First-principles data

## WSeTe [P63mc], +1.5% biaxial strain in the (0001) plane, other dimensions held
PET-OMat-S+D3(BJ) (machine-learned potential) results
energy relative to the unstrained cell: 5.978 meV/atom
mean in-plane stress, positive in tension: 2.792 GPa

## Zr₂GeSiO₈ [I4̄, tetragonal], uniaxially strained by -1.2% along [001]
rigid-ion Morse (force field) results
energy relative to the unstrained cell: 1.645 meV/atom
uniaxial stress, positive in tension: -4.369 GPa

## wurtzite boron nitride, uniaxially strained by -2.4% along [112̄0]
GFN1-xTB (tight binding) results
energy relative to the unstrained cell: 9.671 meV/atom
uniaxial stress, positive in tension: -22.25 GPa

## Y₆ScAlN₈ [P2/m, monoclinic], uniaxial [100] strain of +1.5%, laterally clamped
DFT-PBEsol results
energy relative to the unstrained cell: 2.779 meV/atom
uniaxial stress, positive in tension: 4.614 GPa

## IrPtSi2 [P21/m], +0.75% biaxial strain in the (100) plane
PET-MAD-S 1.6 (machine-learned potential) results
energy relative to the unstrained cell: 1.730 meV/atom
mean in-plane stress, positive in tension: 2.474 GPa

## AuTe2I [Pmma], -1.5% biaxial strain in the (010) plane
DFT-PBEsol results
energy relative to the unstrained cell: 2.695 meV/atom
mean in-plane stress, positive in tension: -0.963 GPa

## HgZnTe2 [R3m], +2.4% biaxial strain in the (0001) plane
DFT-PBE results
energy relative to the unstrained cell: 8.191 meV/atom
mean in-plane stress, positive in tension: 1.580 GPa

## ditantalum pentoxide [Pmmn, orthorhombic], under biaxial strain of -0.5% in the (010) plane
MACE-MPA-0+D3(BJ) (machine-learned potential) results
remark: doubtful
energy relative to the unstrained cell: 1.022 meV/atom
mean in-plane stress, positive in tension: -2.358 GPa

## anhydrous magnesium chloride [P4₂/mnm, tetragonal], (001)-plane biaxial strain: +2%, cell clamped out of plane
MACE-MPA-0 (machine-learned potential) results
energy relative to the unstrained cell: 3.647 meV/atom
mean in-plane stress, positive in tension: 1.170 GPa

## CdHgSe₂ [P4̄m2, tetragonal], under biaxial strain of -1.5% in the (001) plane
PET-OMat-S (machine-learned potential) results
energy relative to the unstrained cell: 1.632 meV/atom
mean in-plane stress, positive in tension: -0.584 GPa

## HgZnSSe [P3m1, trigonal], under biaxial strain of +0.5% in the (112̄0) plane
DFT-PBEsol results
energy relative to the unstrained cell: 0.298 meV/atom
mean in-plane stress, positive in tension: 0.466 GPa

## CuPt-ordered InGaSb₂ [R3m, rhombohedral], uniaxially strained by -2% along [112̄0]
DFT-PBEsol results
energy relative to the unstrained cell: 2.536 meV/atom
uniaxial stress, positive in tension: -1.315 GPa